## WAu3 [Fm-3m]
MACE-MPA-0 (machine-learned potential) results
average volume per atom: 17.2 Å^3/atom